Computed values

Task: estimate the DFT-PBEsol result for neutral interstitial F in AgF<sub>6</sub>Fr<sub>2</sub>K (Fm-3m, #225) (30 atoms per supercell, pure elements as reference).
Answer: formation energy E<sub>f</sub> 0.57 eV

Task: estimate the PET-MAD-S 1.6 (machine-learned potential) result for the neutral Cu vacancy in AuCuNi<sub>3</sub>Sn<sub>2</sub> (P1, #1) (35 atoms per supercell, pure elements as reference).
Answer: formation energy E<sub>f</sub> 0.81 eV

Q: What does PET-MAD-S 1.6 (machine-learned potential) give for a neutral Sc-on-Zn antisite in ScAg2Zn (P4mm) (32-atom cell, from the pure elements)?
A: The formation energy E<sub>f</sub> is 0.33 eV.

Task: estimate the r2SCAN-L result for the neutral Ba vacancy (site 1 of 2) in Ba<sub>3</sub>NiO<sub>9</sub>Ru<sub>2</sub> (P-3m1, #164) (30 atoms per supercell, pure elements as reference) (remark: not the ground state; doubtful: it includes the strain energy of another functional's geometry).
Answer: formation energy E<sub>f</sub> 8.60 eV

Q: What does DFT-PBEsol give for the neutral Sb vacancy in RuSb<sub>3</sub>Zr<sub>5</sub> (P6<sub>3</sub>/mcm, #193) (36 atoms per supercell, pure elements as reference)?
A: The formation energy E<sub>f</sub> is 3.25 eV.

Task: estimate the r2SCAN+D3(BJ)-ATM+SOC result for a neutral Ti antisite on the In site in CHf<sub>2</sub>InTi (P4/mmm, #123) (30 atoms per supercell, pure elements as reference) (remark: doubtful: it includes the strain energy of another functional's geometry).
Answer: formation energy E<sub>f</sub> 0.84 eV

Task: estimate the DFT-PBEsol result for the neutral F vacancy (site 3 of 3) in BeF<sub>3</sub>Rb (P2<sub>1</sub>2<sub>1</sub>2<sub>1</sub>, #19) (40 atoms per supercell, pure elements as reference).
Answer: formation energy E<sub>f</sub> 6.72 eV

Q: What does SevenNet-l3i5 (machine-learned potential) give for the neutral Tl vacancy (site 2 of 2) in AuSbTl (Pna2<sub>1</sub>, #33) (24 atoms per supercell, pure elements as reference)?
A: The formation energy E<sub>f</sub> is 0.32 eV.